WC predicts that Ti2NbSn [Ama2] has a computed E_gap of 0.00 eV.
HSE06 gives ZrRu2Si [Fm-3m] a computed E_gap of 0.91 eV.
r2SCAN+SOC gives Pt2PdAl [Fmmm] a volume of 14.6 Å³/atom.
MACE-MPA-0 (machine-learned potential) gives AgCuSn4 [P4/mmm] a lowest ω_opt(Γ) (< 0 if imaginary) of 40.61 1/cm.
HSE06 gives CoNiO3 [R-3] a volume of 8.7 Å³/atom.
rev-vdW-DF2 predicts that Hg3STe2 [Imm2] has a computed E_gap of 0.00 eV.
r2SCAN+rVV10 gives RuRhInSn [F-43m] a density of states within about 0.2 eV of the Fermi energy of 0.510 states/eV per atom and a ⟨vF⟩ of 3.748 10⁵ m/s.
PBEsol gives CsKRb2Li4Te4 [I4mm] a computed E_gap of 2.31 eV.